First-principles data

Calculations on TiMn2Sb in Fm-3m with BEEF-vdW yield a net magnetic moment of 0.24 μB per atom.